First-principles data

When the etch step *SbH2 + *SbH → *Sb + SbH3(g) (SbH3 forming from SbH2 and a neighbouring SbH; once the site has reacted with 3 HBr) on GaSb(110) (clean surface) (1.58 nm² surface cell) is calculated with r2SCAN+rVV10 (remark: the path doesn't form the gaseous product), the change in the slab's outward dipole per simulation cell on going from the unreacted surface to the saddle point is -0.09 e Å.